DFT results

Q: What does transition-state theory on optB88-vdW//r²SCAN+rVV10 give for Mo(CO)6 adsorbed on a full inhibitor layer of acetic acid (bound by AcOH → C2H3O* + O* + ½ H2; 3.9 per nm²) on clean (110) facet of Mo (1.54 nm² periodic slab model) (remark: not checked against measurements; with estimated vibrations)?
A: The Arrhenius E_a for molecular desorption at 250 °C is 0.58 eV, the log10 of the rate constant for non-dissociative desorption in s⁻¹ at 150 °C is 9.5, the log10 of the rate constant for non-dissociative desorption in s⁻¹ at 250 °C is 10.9 and the log10 of the rate constant for non-dissociative desorption in s⁻¹ at 350 °C is 11.7.

Task: estimate the transition-state theory on r²SCAN+rVV10 result for tetrakis(dimethylamido)hafnium adsorbed on a full inhibitor layer of benzotriazole (bound by benzotriazole + OH* → C6H4N3* + H2O; 4.2 per nm²), less one molecule per cell, on amorphous HfO2 film surface with an areal OH density of 6.7/nm² (1.19 nm² periodic slab model) (remark: not checked against measurements; one patch of a glass that a learned potential made; with estimated vibrations).
Answer: Arrhenius E_a for molecular desorption at 250 °C 0.68 eV, log10 of the desorption prefactor of the molecularly adsorbed species in s⁻¹ at 250 °C 19.1, log10 of the rate constant for non-dissociative desorption in s⁻¹ at 150 °C 11.0 and log10 of the rate constant for non-dissociative desorption in s⁻¹ at 250 °C 12.5

Task: estimate the transition-state theory on r²SCAN+rVV10 result for H2 adsorbed on disordered RuO2 layer on Ru(0001), with 3.8 OH per nm² (a model of ruthenium's native oxide), carrying the product of O-H* + Mo(NMe2)4 → O-Mo(NMe2)3* + HNMe2 (1.57 nm² periodic slab model) (remark: not checked against measurements; one patch of a glass that a learned potential made; the precursor's own reaction is doubtful).
Answer: Arrhenius E_a for molecular desorption at 250 °C 0.00 eV, log10 of the desorption prefactor of the molecularly adsorbed species in s⁻¹ at 250 °C 12.5, log10 of the rate constant for non-dissociative desorption in s⁻¹ at 150 °C 12.5, log10 of the rate constant for non-dissociative desorption in s⁻¹ at 250 °C 12.5, log10 of the rate constant for non-dissociative desorption in s⁻¹ at 350 °C 12.5 and log10 of the rate constant for non-dissociative desorption in s⁻¹ at 450 °C 12.5

Task: estimate the transition-state theory on optB88-vdW//r²SCAN+rVV10 result for tris(dimethylamino)silane adsorbed on a full inhibitor layer of aniline (bound by aniline → C6H6N* + ½ H2; 2.7 per nm²) on clean (110) facet of W (1.48 nm² periodic slab model) (remark: not checked against measurements; with estimated vibrations).
Answer: Arrhenius E_a for molecular desorption at 250 °C 0.88 eV, log10 of the rate constant for non-dissociative desorption in s⁻¹ at 150 °C 7.8, log10 of the rate constant for non-dissociative desorption in s⁻¹ at 250 °C 9.9 and log10 of the rate constant for non-dissociative desorption in s⁻¹ at 350 °C 11.2

Task: estimate the transition-state theory on ωB97M-V//r²SCAN+rVV10 result for bis(N,N'-diisopropylacetamidinato)manganese adsorbed on a-Si3N4 slab terminated by NH2 (4.3 nm⁻²) and NH (4.3 nm⁻²) (2.33 nm² periodic slab model) (remark: not checked against measurements; one patch of a glass that a learned potential made; the adsorbed molecule has a nearly broken bond; the slab has a lower form).
Answer: Arrhenius E_a for molecular desorption at 250 °C 1.50 eV, log10 of the rate constant for non-dissociative desorption in s⁻¹ at 150 °C 3.8, log10 of the rate constant for non-dissociative desorption in s⁻¹ at 250 °C 7.2, log10 of the rate constant for non-dissociative desorption in s⁻¹ at 350 °C 9.5 and log10 of the rate constant for non-dissociative desorption in s⁻¹ at 450 °C 11.1

Q: What does transition-state theory on rev-vdW-DF2//r²SCAN+rVV10 give for bis(ethylcyclopentadienyl)ruthenium adsorbed on a full inhibitor layer of (dimethylamino)dimethyl(octyl)silane (bound by SiMe2(nOct)(NMe2) → SiC12H28N* + ½ H2; 1.9 per nm²), less one molecule per cell, on bare Ru(0001) (1.57 nm² cell) (remark: not checked against measurements; the reference layer relaxed to a lower form; with estimated vibrations)?
A: The Arrhenius E_a for molecular desorption at 250 °C is 1.05 eV, the log10 of the rate constant for non-dissociative desorption in s⁻¹ at 150 °C is 5.7, the log10 of the rate constant for non-dissociative desorption in s⁻¹ at 250 °C is 8.1 and the log10 of the rate constant for non-dissociative desorption in s⁻¹ at 350 °C is 9.7.

Q: What does transition-state theory on r²SCAN+rVV10 give for bis(ethylcyclopentadienyl)ruthenium adsorbed on a full inhibitor layer of benzaldehyde (bound by benzaldehyde → benzaldehyde*; 2.2 per nm²) on clean TiN(100) surface (1.78 nm² periodic slab model) (remark: not checked against measurements; with estimated vibrations)?
A: The Arrhenius E_a for molecular desorption at 250 °C is 0.77 eV, the log10 of the desorption prefactor of the molecularly adsorbed species in s⁻¹ at 250 °C is 18.2, the log10 of the rate constant for non-dissociative desorption in s⁻¹ at 150 °C is 9.1, the log10 of the rate constant for non-dissociative desorption in s⁻¹ at 250 °C is 10.9 and the log10 of the rate constant for non-dissociative desorption in s⁻¹ at 350 °C is 12.0.

Q: What does transition-state theory on ωB97M-V//r²SCAN+rVV10 give for H2O adsorbed on a full inhibitor layer of octylphosphonic acid (bound by OctPO3H2 + OH* → PC8H18O3* + H2O; 4.1 per nm²) on amorphous SiO2 film surface with an areal OH density of 4.1/nm² (1.45 nm² periodic slab model) (remark: r2SCAN+rVV10 missed its lab check on layers' densities and losses; one patch of a glass that a learned potential made; the reference surface relaxed to a lower form; the slab has a lower form)?
A: The Arrhenius E_a for molecular desorption at 250 °C is 0.78 eV, the log10 of the rate constant for non-dissociative desorption in s⁻¹ at 150 °C is 8.1, the log10 of the rate constant for non-dissociative desorption in s⁻¹ at 250 °C is 9.9, the log10 of the rate constant for non-dissociative desorption in s⁻¹ at 350 °C is 11.1 and the log10 of the rate constant for non-dissociative desorption in s⁻¹ at 450 °C is 12.0.